Calculated properties

Task: estimate the r2SCAN+D3(BJ)-ATM result for In4Ca2SO7 (R3m).
Answer: lowest optical phonon frequency at Γ (imaginary shown as negative) 83.34 cm-1, relative permittivity εr (electronic contribution, averaged over directions) 4.112 and mean long-wavelength refractive index 2.028

Q: What does r2SCAN meta-GGA give for Cu2NiMo (P4mm)?
A: The phonon-limited basal-plane resistivity at 300 K is 17.06 μΩ-cm, the c-axis ρe-ph at 300 K is 31.45 μΩ-cm, the EPC constant λ is 0.453 and the electronic mean free path at T = 300 K is 5.330 nm.

Q: What does DFT (PBEsol) give for PtNbHf2 (Fm-3m)?
A: The atomic volume is 17.9 Å³ per atom.

Q: What does r2SCAN meta-GGA give for HfSnSi2O8 (Cmm2)?
A: The me* is 0.38 m_0.